Calculated properties

crystal, symmetry, system, functional, result
L12 Au₃Ni, #221, at 8 GPa, DFT-r2SCAN, average Fermi velocity 5.364 10⁵ m/s
InAlAsBi, #156, -, optB88-vdW, bulk modulus 42 GPa